First-principles data

compound  space group  system  theory  remark  net unpaired spin on all aluminum atoms combined [electrons]  net unpaired spin on all oxygen atoms combined [electrons]
θ-Al2O3  C2/m  vacancy of Al, charge +2, spin 3/2, on the Al site with 4 O at a mean 1.77 Å, about C1 symmetry  DD-PBE0 on HSE06 geometries  a lower, rearranged state exists; the state is in doubt; the ground state is unsure  -0.04  3.04